Within DFT-r2SCAN, orthorhombic Ir3Pd2Hg3Te6 (Cmcm) is found to have a bulk modulus of 86 GPa.